First-principles data

crystal & symmetry & case & method & remark & result \\
\hline
CaF2 & Fm-3m & Zr on Ca's site & HSE06 & a further charge may be stable & lowest stable charge state q -2 e \\
the reaction N2O* → NO* + N* on Mo(110) precovered with 1.1 PhMe per nm² & - & 1.75 nm² cell & harmonic transition-state theory on rev-vdW-DF2 & this method missed its lab check on clean surfaces' barriers; an adsorbed state may be short-lived; it may split as it lands & log10 of the forward rate constant in s⁻¹ at 200 °C 13.0; log10 of the forward rate constant in s⁻¹ at 300 °C 13.1; log10 of the forward rate constant in s⁻¹ at 400 °C 13.1 \\
alpha-aluminium oxide & R$\bar{3}$c, #167 & zinc–zinc defect pair (Zn$_{Al}$–Zn$_{Al}$), charge 0, spin 1, about Ci symmetry, nucleus: O with 3 Al at 1.85 to 1.93 Å and 1 Zn at 2.10 Å, 2.51 Å from the atom with the most spin, mean of 2 alike & HSE06 & HSE06, which gave the structure, may spread the hole too far & ¹⁷O principal hyperfine coupling constant (smallest in magnitude) 0.71 MHz; ¹⁷O A-tensor eigenvalue of intermediate magnitude -1.29 MHz; ¹⁷O principal hyperfine coupling constant (largest in magnitude) -16.3 MHz; core contribution to the ¹⁷O Fermi contact term 5.06 MHz \\
ordered Hf$_{0.5}$Zr$_{0.5}$O$_{2}$ & Cmmm, #65 & cadmium substitutional on hafnium & r2SCAN with HSE06 band edges & a further charge may be stable & most positive thermodynamically stable charge state 0.00 e; lowest stable charge state q -2 e \\
tungsten silicide & I4/mmm, #139 & vacancy-mediated zirconium diffusion, on W's site, paired with a vacancy of W & optB86b-vdW on r2SCAN geometries & the same calculation in r2SCAN missed its lab check; may not be converged with the cell's size; an upper bound & E$_{a}$ for diffusion at constant c$_{v}$ 6.45 eV \\
bare Ir(111) surface & - & band of the Ir-H stretch of IrH bonded to 9 Ir (one mode per cell) at the reacting site after the step GeH4 → GeH3* + H*, 1.0 nm² cell & rev-vdW-DF2 & the product may have lower forms & d$_{avg}$ of the bonds involved in the stretching mode 1.607 Å \\
PdSi & Pnma & rearranged defect that replaces one Si with N & r2SCAN + defect scattering theory & not checked against measurements; less reliable, as a host atom has left its site; may depend on the cell's size & Δρ$_{0}$,avg/c in the dilute limit 46.2 μΩ cm per at.%; residual resistivity increase per at.% of defects along [100], dilute limit 33.3 μΩ cm per at.%; residual resistivity increase per at.% of defects along [010], dilute limit 50.8 μΩ cm per at.%; dilute-limit defect resistivity per at.% for current along c 54.7 μΩ cm per at.% \\
bare (001) surface of the monoclinic polymorph of ZrO$_{2}$ & - & ordered monolayer of the amine C8H19N (R-NH2 → RNH2*, R = octyl), 2.48 molecules per nm², 2 per cell & r2SCAN+rVV10 on rev-vdW-DF2 geometries & not checked against measurements; the surface may rebuild to a lower form; includes a rearrangement of the surface & ΔE$_{rxn}$ per molecule (vs uncoated surface + gas, negative if favourable) -2.26 eV \\
gaseous Pt(NH2)2F4 & - & - & r2SCAN-D4//ωB97X-D3(BJ) & spin-contaminated; a species has a lower, rearranged form & E(triplet) − E(singlet) 12.9 kJ mol⁻¹ \\
a shorted capacitor of polar (Pca21) Hf0.5Zr0.5O2 (001) between RuAl(110) electrodes & - & 8 cation planes thick, ordered alloy, CsCl-type RuAl strained to fit the film, abrupt single-domain model, polarization counted from cubic fluorite, with 1/2 O removed and 1/2 F added for each outermost cation at its top interface & spin-polarized r2SCAN+rVV10 on geometries relaxed without spin & not checked against measurements & up-polarity energy with respect to down polarity -0.25 J m-2 \\
a-AlOF & - & ligand transfer F* + SOCl2 → Cl* + SOFCl, which hands Cl to a top Al atom (originally bonded to 4 F and 2 O), 1.39 nm² cell & r2SCAN+rVV10 & not checked against measurements; includes a rearrangement after desorption; one site of one small amorphous model; the starting site has a lower form & desorption energy of the gaseous reaction product -0.13 eV \\
cleavage of SiH$_{2}$Cl$_{2}$* into SiHCl$_{2}$* and H* on CsCl-structured RuSi(110) with Ru/Si termination and 7.2 preadsorbed Cl per nm² & - & 0.97 nm² cell & RPBE//rev-vdW-DF2 & not checked against measurements; the layer rearranges into a higher form than its reference, and a lower one may exist; an adsorbed state may be short-lived & ΔE$_{r}$ (each adsorbed species calculated separately) 0.06 eV \\
wurtzite AlN & P63mc & Zn on Al's site next to a vacancy of Al, net spin 3 μB at charge +1 and 2 μB at charge 0 & DD-r2SCAN & the same atoms are lower as another defect; the spin is unsure; may be a broken-symmetry spin state; such values missed their lab check & E$_{em}$^vert (e⁻ capture, initial q = +1) 4.73 eV; vertical excitation energy from the defect level to the CBM, initial charge state 0 6.34 eV; vertical photoluminescence energy for hole capture at charge 0 0.31 eV; E$_{abs}$ for hole photoemission to the valence band from q = +1 (vertical) 1.92 eV \\
bixbyite indium sesquioxide & Ia$\bar{3}$, #206 & magnesium–tin defect pair (Mg$_{In}$–Sn$_{In}$), charge +1, spin 1/2, on the In site with 6 O at a mean 2.18 Å and the In site with 6 O at a mean 2.19 Å, about C1 symmetry, nucleus: In with 6 O at 2.13 to 2.27 Å, 4.64 Å from the atom with the most spin & PBEsol on HSE06 geometries & - & NQCC of ¹¹⁵In 84.6 MHz; spin-up minus spin-down electron count in the atom's Voronoi cell 0.004 electrons \\
O_i near the a-Al$_{2}$O$_{3}$/a-InGaZnO$_{4}$ interface & - & 0.5 Å into the amorphous InGaZnO4 from interface 2, bonded to 1 O + 1 Zn at charge +2, bonded to 1 Al + 2 In + 1 Zn at charge -2 & HISS & one site in one model; a metastable level in HSE06; includes a wider rearrangement of the stack; not converged with the cell's size; its depth differs with its charge; the same calculation in HSE06 missed its lab check & Fermi level above the amorphous InGaZnO$_{4}$ VBM at which charge states -1 and -2 have equal formation energy 1.48 eV \\
bare (110) face of InP & - & C atom (bonded to 3 H and Si; one of 3 alike) of intact adsorbed SiMe3(NMe2), coverage 0.68 per nm² & r2SCAN+rVV10 & - & r(C-H) 1.09 Å; r(C-Si) 1.86 Å; vertical distance above the highest heavy atom of the adsorbate-free surface 3.3 Å \\
uncovered, distorted (100) face of TaN in its cubic phase & - & C atom (bonded to H and 2 C; one of 4 alike) of intact adsorbed benzotriazole, coverage 0.65 per nm² & r2SCAN on r2SCAN+rVV10 geometries & the thin slab distorts; the surface is metastable, as it has a lower form & C Bader charge (ground state) -0.15 e; QTAIM charge of C in the presence of the core hole, including the hole's charge -1.25 e; adsorbate Bader electron gain in the core-hole state (overstates charge transfer) 0.72; full span of initial-state C 1s XPS shifts within the set of like atoms (highest − lowest) 0.31 eV \\
V_O–2F complex near the o-Hf$_{0.5}$Zr$_{0.5}$O$_{2}$(100)/a-SiO$_{2}$ interface & - & 1.9 Å into the amorphous SiO2 from interface 1 & HISS & one site in one model; shallow levels aren't counted & stable charge across the gap of orthorhombic Hf0.5Zr0.5O2 0.00 e \\
titanium monosilicide & Pnma, #62 & nickel substitutional on titanium, rich limits set by the pure elements or spontaneous vacancies, ignoring other compounds & r²SCAN & not checked against measurements & heat of solution of bulk nickel at the Ti-rich limit 2.49 eV; heat of solution of bulk nickel at the Si-rich limit 0.88 eV \\
amorphous oxide of In and Zn in the atomic ratio 2:1 & - & In atom (bonded to 5 O at 2.08 to 2.25 Å), defect-free, quenched sample 6 & LAK on r2SCAN geometries & such values missed their lab check, which had only other elements; a learned potential made the glass; the sign means little, as η is near 1 & QCC C_Q for In-115 218 MHz \\
amorphous oxide of In and Zn in the atomic ratio 1:2 & - & O atom (bonded to 1 In and 3 Zn; 2.90 Å from the defect) at interstitial H (charge +1; as a hydroxyl; nearest metals Zn at 2.5 Å, Zn at 2.6 Å, Zn at 2.6 Å, Zn at 2.7 Å and Zn at 2.9 Å) & r²SCAN & such values missed their lab check; a learned potential made the glass & C_Q (e²qQ/h) of ¹⁷O -2.20 MHz; quadrupole asymmetry parameter η 0.32 \\
reaction Rh(EtCp)(chd)* → Rh(cyclo[CH2CHCHCHCHCH])(EtCp)* + H* on Rh(111) precovered with 7.6 CO per nm² & - & 1.57 nm² cell, chd: 1,3-cyclohexadiene & harmonic transition-state theory on r2SCAN+rVV10//rev-vdW-DF2 & the same calculation in rev-vdW-DF2 missed its lab check on clean surfaces' barriers; any barrier to entering the layer is left out; the slab's lower magnetic state isn't used; may be too fast, as any rise to the separated fragments isn't counted & log10 of the reactive sticking coefficient at 300 °C, neglecting site blocking by the layer 0.0 \\
β-Si$_{3}$N$_{4}$(0001) surface with 6.0 OH/nm² and 6.0 NH/nm² & - & reaction O-H* + WF6 → O-WF5* + HF (first ligand exchange), 1.50 nm² cell & r2SCAN+rVV10 & this method missed its lab check on barriers; a lower path may exist & ΔE‡ relative to separated reactants 0.45 eV; reverse barrier from the adsorbed products 0.82 eV \\
the reaction Ru(Me-amd)2(CO)2* → Ru(CH3NC(CH3)NCH2)(Me-amd)(CO)2* + H* on Al-terminated RuAl(100) precovered with 1.9 CH3CH(CH2)CH3 per nm² & - & 1.61 nm² cell, Me-amd: N,N'-dimethylacetamidinate & rev-vdW-DF2 & this method missed its lab check on clean surfaces' barriers; it binds differently on the clean surface & transition-state energy relative to that on the clean surface, both referenced to the gas phase -0.76 eV \\
N(CH$_{3}$)$_{2}$* + SiF* formation from SiFN(CH$_{3}$)$_{2}$* on the (210) plane of HfSi with a terminating Si layer (unit cell edges b < c < a) & - & - & RPBE//rev-vdW-DF2 & the saddle has no imaginary mode on a rigid slab & transition-state energy relative to the adsorbed reactant 0.98 eV \\
S on Si's site with added H near the interface of SiO2 on Si0.75Ge0.25(001) strained to Si & - & 3.9 Å into the Si0.75Ge0.25 from interface 1 & HISS & one site in one model; one charge is only metastable; the same calculation in HSE06 missed its lab check & defect transition level (0/-1) above E$_{V}$ of Si$_{0.75}$Ge$_{0.25}$ 1.29 eV \\
amorphous oxide of Ga and Zn in the atomic ratio 1:2 & - & O atom (bonded to 1 Ga and 3 Zn; 2.68 Å from the defect) at an O vacancy holding one H (charge +1; as H on metal; the missing O was bonded to 3 Ga; nearest metals Ga at 1.8 Å, Ga at 1.9 Å, Ga at 2.5 Å, Zn at 3.4 Å and Zn at 3.6 Å) & r²SCAN & such values missed their lab check; a learned potential made the glass; includes a lasting rearrangement of the glass & C_Q (e²qQ/h) of ¹⁷O -2.56 MHz; quadrupole asymmetry parameter η 0.08 \\
O vacancy with 2 N in place of 2 O beside it near the interface of amorphous Al2O3 on monolayer MoS2 & - & 1.5 Å into the amorphous Al2O3 from interface 1 & TASK & one site in one model; includes a wider rearrangement of the stack; its depth differs with its charge; the same calculation in HSE06 missed its lab check & +3/+1 transition energy above the valence-band top of single-layer MoS$_{2}$ 0.33 eV \\
hydroxylated (101) face of α-cristobalite SiO$_{2}$ with 4.9 OH nm⁻² present as single silanols & - & band of the Si-O stretch of OH bonded to Si (mixed with the bend of OH bonded to Si; motion of the slab's own bonds; 5 modes per cell) at the reacting site before the step O-H* + HfCp(NMe2)3 → O-Hf(NMe2)3* + CpH, 1.6 nm² cell & r2SCAN+rVV10 & - & d$_{avg}$ of the bonds involved in the stretching mode 1.630 Å; longitudinal interatomic force constant (Cartesian IFC) of the bond 26.4 eV/Å²; participation of the named motion in the band 51 % \\
Ta(NMe2)5 adsorbed on chlorinated monoclinic HfO2(-111), with 2.3 terminal Cl and 6.9 bridging Cl per nm² & - & coverage 0.76 per nm², intact & HSE06-D3//r2SCAN+rVV10 & not checked against measurements & adsorption energy (negative if bound) -0.92 eV \\
shorted FeCAP made of (001)-oriented Pca21 Hf$_{0.5}$Zr$_{0.5}$O$_{2}$ and (111)-oriented, titanium-terminated TiN electrodes & - & 8 cation planes thick, ordered alloy, rock-salt TiN strained to fit the film, single domain, polarization counted from cubic fluorite, with Ga in place of all the outermost cations and 1/2 O removed for each outermost cation at its top interface & spin-polarized r2SCAN+rVV10 on geometries relaxed without spin & not checked against measurements; an interface reacted & up-polarity energy with respect to down polarity -0.89 J m-2 \\
amorphous oxide of In and Ga in the atomic ratio 1:2 & - & O atom (bonded to 2 In and 2 Ga; to 2 In and 1 Ga without the defect; 3.20 Å from the defect) at an O vacancy (charge 0; the missing O was bonded to 2 In and 1 Ga; nearest metals Ga at 1.6 Å, In at 1.7 Å, In at 2.7 Å, In at 2.9 Å and Ga at 3.4 Å) & r²SCAN & not checked against measurements; a learned potential made the glass; with the core hole its sign may differ & O 1s XPS binding energy shift (initial-state approximation) referenced to the mean of all O sites in the defect-free film 0.02 eV; initial-state ΔBE(O 1s) vs. the same atom without the defect 0.17 eV \\